Computed values

Compound & Space group & System & Method & Remark & Work function [eV] & observed \\
\hline
Co$_2$NiSi$_6$ & #164 & (11-20) surface plane, t$_{film}$ = 7.5 Å & PBEsol & - & 4.9 & - \\
LaMnFeGe$_2$ & #119 & (100) surface plane, t$_{film}$ = 8.2 Å & PBE & - & 3.9 & - \\
Y$_2$AlSnGe$_2$ & #12 & (100) surface plane, t$_{film}$ = 5.2 Å & PBE & - & 3.1 & - \\
MgGeN$_2$ (magnesium germanium nitride) & #166 & (10-10) surface plane, t$_{film}$ = 4.3 Å & PBE+D3 & - & 4.8 & - \\
TaNbMo$_2$Se$_8$ & - & free-standing 2D crystal & r2SCAN & - & 5.6 & - \\
In (indium metal) & - & film, in (001) orientation,, ~11 Å thick, outermost In replaced by Sn & LDA & - & 4.3 & - \\
MnP-type platinum monosilicide & - & (010) surface plane, t$_{film}$ = 5.4 Å & PBEsol & - & 4.9 & PtSi (Pnma): work function = 5.4 eV (approximate mid-value of reported values) \\
WAs2 & C2/m & (100) surface, 4.0 Å film & r2SCAN & - & 4.6 & - \\
L10 PtNi & P4/mmm & (110) surface, 5.7 Å film & PBEsol & - & 5.5 & - \\
2H-niobium(IV) sulfide & - & free-standing 2D crystal, 3-layer & PBE+D3(BJ) & - & 6.1 & - \\
Ta$_3$VSe$_8$ & #12 & free-standing 2D crystal, layer number N = 1 & r2SCAN & doubtful & 4.9 & - \\
Cu$_3$Sn & #194 & (0001) surface plane, t$_{film}$ = 4.3 Å & r2SCAN & - & 4.4 & - \\
Au$_2$Cu & #164 & (0001) surface plane, t$_{film}$ = 20.1 Å & LDA & - & 5.2 & - \\
AuCuSn$_2$ & #164 & (11-20) surface plane, t$_{film}$ = 4.3 Å & LDA & - & 4.5 & - \\
LaAlGe (lanthanum aluminum germanide) & #109 & (110) surface plane, t$_{film}$ = 6.2 Å & PBE & - & 3.5 & - \\
Ta2NbN3 & P-62m & (10-10) surface, 13.3 Å film & PBE & - & 4.5 & - \\
Zn2As3I & C2/c & (001) surface, 15.4 Å film & LDA & - & 5.0 & - \\
InGaNSb & #160 & (11-20) surface plane, t$_{film}$ = 9.7 Å & r²SCAN+D3(BJ) & - & 4.4 & - \\
AgS & #15 & (010) surface plane, t$_{film}$ = 6.4 Å & PW91 & - & 4.9 & - \\
NbPt$_2$ & #71 & (110) surface plane, t$_{film}$ = 9.1 Å & r2SCAN & - & 4.8 & - \\
NaCl-type lanthanum monophosphide & - & (001) surface plane, t$_{film}$ = 12.1 Å & WC & - & 3.7 & - \\
MgAl$_2$ & - & film, in (11-20) orientation,, approx. thickness: 7 Å, orientation: {110} (parent cubic basis), substitution: Sn for outermost Al & LDA & - & 3.9 & - \\
TiRh & P-6m2 & (11-20) surface, 7.1 Å film & PBE & - & 3.9 & - \\
D022 ZrAl3 & I4/mmm & (100) surface, 7.9 Å film & r2SCAN & - & 4.2 & ZrAl3 (phase not stated): work function = 3.31 eV (1400 K, approximate) \\